DFT results

Er3Si5 on Si(110), with segregated O by r²SCAN => interfacial energy γ -1.01 J/m²
tetragonal CdGeAs2(100)/cubic Si(110) by r2SCAN+rVV10 => work of separation per unit area 1.68 J/m², shortest film–substrate distance 2.32 Å, interfacial dipole shift -0.80 eV
Ta3Hf gate on amorphous SiO2 by r²SCAN (remark: a learned potential made the glass) => EWF 3.853 eV, work function Φ of the detached electrode 3.558 eV, unrelaxed Wad 3.076 J/m²
tetragonal CuGaSe2(101)/tetragonal CuInS2(101), fit 2 by r2SCAN+rVV10 (remark: not checked against measurements) => barrier height for holes going from CuGaSe2 to CuInS2 0.14 eV, barrier height for electrons going from CuInS2 to CuGaSe2 0.36 eV
SrSnO3/LaScO3 on LaInO3(001) by a dielectric-dependent hybrid + SOC (remark: this method failed a lab check: barrier for electrons) => barrier height for electrons going from SrSnO3 to LaScO3 2.682 eV
cubic TiW(110) [bcc (110)]/orthorhombic HfGeTe4(010) by r2SCAN+rVV10 => shortest film–substrate distance 2.62 Å, interfacial dipole shift 0.29 eV
MgCu2 deposited on 6H-SiC(0001) by r2SCAN with HSE06 band edges (remark: this method failed its lab check) => n-type barrier height 1.40 eV, p-type barrier height 1.51 eV
interface between Au(001) and FeB-structured TiSi(210) by r2SCAN+rVV10 => interface separation energy 2.54 J/m², effective work of adhesion min(W_sep, 2γ_metal) 2.54 J/m², contact angle θ 35 °, interface spacing 1.69 Å
Fe(110) on ZrSiO4(101) (zircon structure) by r2SCAN+rVV10 with HSE06 band edges => n-type barrier height 2.49 eV
monoclinic Al2O3(100)/cubic RuS2(100) by r2SCAN+rVV10 with HSE06 band edges => barrier height for holes going from Al2O3 to RuS2 -1.58 eV, barrier height for electrons going from RuS2 to Al2O3 3.31 eV
crystalline IrTi gate on amorphous Al2O3, with 2 O/nm² at the interface by r²SCAN (remark: a learned potential made the glass; this method failed its lab check) => EWF 4.546 eV
1L MoS2–amorphous Si0.6Ca0.4O1.6 interface by r2SCAN with hybrid band edges (remark: a learned potential made the glass; this method failed its lab check) => barrier height for electrons going from MoS2 to Si0.6Ca0.4O1.6 3.211 eV, barrier height for holes going from MoS2 to Si0.6Ca0.4O1.6 2.586 eV
IrTe2–1L MoSi2N4 interface by r2SCAN+rVV10 with HSE06 band edges (remark: this method failed a lab check: a barrier's change between two contacts, against spectra) => n-type barrier height 1.359 eV, p-type barrier height 1.018 eV
amorphous Ca2Sc2O5 on SiGe by dielectric-dependent PBE0 (remark: a learned potential made the glass; this method failed its lab check) => calculated insulator bandgap Eg 5.651 eV
junction between Al0.5In0.5P and Ge0.90625Si0.09375, (110) orientation, at the in-plane lattice constant of GaAs by HSE06 + SOC => barrier height for holes going from Al0.5In0.5P to Ge0.90625Si0.09375 -1.295 eV, calculated band gap Eg of Al0.5In0.5P 2.168 eV, calculated band gap Eg of Ge0.90625Si0.09375 0.745 eV
tetragonal Ta3B2(100)/orthorhombic Ag2GeS3(110) by r2SCAN+rVV10 => shortest film–substrate distance 1.90 Å, interfacial dipole shift -0.74 eV
Im-3m Nb(110) on Pbcn FeAl3Si2(100) by r2SCAN+rVV10 => work of separation per unit area 3.79 J/m², shortest film–substrate distance 2.56 Å, junction contact potential -0.05 eV
tetragonal MoO2(100)/tetragonal AgTaF6(102) by r2SCAN+rVV10 (remark: this method failed a lab check: work of separation) => work of separation per unit area 0.92 J/m²
cubic CdTe(110)/chalcopyrite AgInTe2(110) by HSE06 (remark: not checked against measurements) => barrier height for holes going from CdTe to AgInTe2 -0.27 eV, barrier height for electrons going from AgInTe2 to CdTe 0.22 eV
GaSe/SnS2 van der Waals heterostructure by r2SCAN+rVV10 => E_bind 12.15 meV/Å^2, interlayer separation 3.519 Å, dipole-induced potential step at the interface -0.04 eV
crystalline HfN gate on amorphous ZrO2, with 4.5 O/nm² at the interface by r²SCAN (remark: a learned potential made the glass; this method failed its lab check) => EWF 3.615 eV
R-3m Ca2PI(10-14) on F-43m TiPtSn(100) by r2SCAN+rVV10 with HSE06 band edges => barrier height for holes going from Ca2PI to TiPtSn -1.39 eV, barrier height for electrons going from TiPtSn to Ca2PI -0.27 eV
Cr3Si deposited on Si(111) by r²SCAN => interfacial energy γ 1.51 J/m²
pyrite CuS2(110)/tetragonal ScVO4(101) by r2SCAN+rVV10 => shortest film–substrate distance 2.10 Å, interfacial dipole shift 0.74 eV